Calculated properties

Ba3La4O9 in R32 / PBEsol / lowest zone-center optical phonon frequency (negative if imaginary): -33.03 cm-1 / one-third of the trace of the high-frequency dielectric tensor: 4.350 / mean long-wavelength refractive index: 2.086 / optical birefringence (extraordinary minus ordinary): -0.015
trigonal GaIn5Se3S3 in P3m1, +2.25% biaxial strain in the (0001) plane / PET-OMAD-S+D3(BJ) (machine-learned potential) / lowest zone-center optical phonon frequency (negative if imaginary): 20.31 cm-1
tetragonal HgBaAsH in P4/nmm, -1.5% biaxial strain in the (001) plane, other dimensions held / HSE03 (remark: doubtful: it relaxed to a cell whose proportions differ from the given one's by over 8%) / lowest zone-center optical phonon frequency (negative if imaginary): 11.34 cm-1
rhombohedral RbN3 (rubidium azide) in R-3m / SG4 / lowest zone-center optical phonon frequency (negative if imaginary): 104.6 cm-1
cubic PdYP in F-43m / PBEsol / lowest zone-center optical phonon frequency (negative if imaginary): 180.5 cm-1 / optical birefringence (extraordinary minus ordinary): 0.000
rhombohedral Zr2Mg3 in R-3m, +3% biaxial strain in the (0001) plane / HISS / lowest zone-center optical phonon frequency (negative if imaginary): 66.76 cm-1
SnSi6C in P3m1, at 5 GPa / GFN1-xTB (tight binding) / lowest zone-center optical phonon frequency (negative if imaginary): -60.33 cm-1
SrYAgS2Se in Cmcm / CAM-B3LYP / lowest zone-center optical phonon frequency (negative if imaginary): 32.89 cm-1
hexagonal CuGaS2 (copper gallium sulfide) in P6_3/mmc / PBEsol / lowest zone-center optical phonon frequency (negative if imaginary): 22.38 cm-1
half-Heusler BiRhHf, on the lattice of HfRhSb / LDA / lowest zone-center optical phonon frequency (negative if imaginary): 155.1 cm-1 / optical birefringence (extraordinary minus ordinary): 0.000
As4Se5 in P21/m, at 1.5 GPa / MACE-MPA-0+D3(BJ) (machine-learned potential) / lowest zone-center optical phonon frequency (negative if imaginary): 16.32 cm-1
tetragonal CuLaO in P4/nmm / SevenNet-0 (machine-learned potential) / lowest zone-center optical phonon frequency (negative if imaginary): -90.96 cm-1